Computed values

cubic trinickel silicide (Ni3Si) [Pm-3m], migration of the Ag interstitial by PBEsol on r2SCAN geometries (remark: not checked against measurements) => migration barrier (in all three dimensions) 1.70 eV, solution energy at the highest saddle (against bulk Ag) 6.73 eV